DFT results

1. single oxygen vacancy with 2 extra F near the amorphous SiO₂/amorphous InGaZnO₄ heterointerface (model 2), 2.3 angstroms inside the InGaZnO₄ (amorphous) from interface 1: HISS (remark: one site in one model; includes a wider rearrangement of the stack; not checked against measurements) EB (positive = exothermic binding) from 2 atomic F, same charge 0 on both sides of the reaction 10.13 eV
2. an O vacancy with added 2 F near the interface of amorphous Al2O3 on amorphous InGaZnO4, 1.4 Å into the amorphous Al2O3 from interface 2: HSE06 hybrid DFT (remark: one site in one model; not checked against measurements) EB (positive = exothermic binding) from 2 atomic F, same charge 0 on both sides of the reaction 11.35 eV
3. an O vacancy with added 2 F near the interface of amorphous Al2O3 on amorphous InGaZn4O7, 1.0 Å into the amorphous InGaZn4O7 from interface 1: HSE06 hybrid DFT (remark: one site in one model; not checked against measurements) EB (positive = exothermic binding) from 2 atomic F, same charge 0 on both sides of the reaction 9.23 eV
4. an O vacancy with added 2 F near the interface of monoclinic HfO2(001) on amorphous SiO2, 0.2 Å into the monoclinic HfO2 from interface 1: HSE06 hybrid DFT (remark: one site in one model; includes a wider rearrangement of the stack; not checked against measurements) EB (positive = exothermic binding) from 2 atomic F, same charge 0 on both sides of the reaction 10.98 eV, EB (positive = exothermic binding) from 2 atomic F, same charge -1 on both sides of the reaction 10.83 eV, EB (positive = exothermic binding) from 2 atomic F, same charge -2 on both sides of the reaction 11.28 eV, binding energy (positive if bound) relative to 2 free F atoms (Fermi level at the CBM of monoclinic HfO2) 11.28 eV